Simulation summary

| compound | space group | system | theory | remark | low-frequency dielectric constant | expt. |
|---|---|---|---|---|---|---|
| wurtzite magnesium telluride | P63mc | +2% equibiaxial strain in (0001), other strain components zero | GGA-PBE | - | 8 | unstrained MgTe (β, wurtzite, P63mc): static permittivity = 6.1 |
| vacancy-ordered double perovskite cesium hexachloroplatinate | Fm-3m | uniaxial [111] strain of +0.5% | GGA-PBEsol | - | 6 | - |
| O8ScSi2Ta | I-4m2 | - | LDA | - | 13 | - |
| Al3BN4 | P-43m | - | GGA-PBE | - | 10 | - |
| ordered Mg0.75Zn0.25O | P4/mmm | uniaxial [001] strain of -1.5% | LDA | - | 12 | - |
| CdI2-type nickel dioxide | - | +1.5% equibiaxial strain in (0001), other strain components zero | PBE+D3(BJ) | doubtful | 16 | - |
| beta-Si3N4 | P63/m | at 3 GPa | GGA-PBEsol | - | 8 | Si3N4 (β, P63/m) at ambient pressure: static permittivity = 7.9 (ceramic, 298 K) |
| zircon-type BO4Ta | - | - | GGA-PBEsol | - | 14 | - |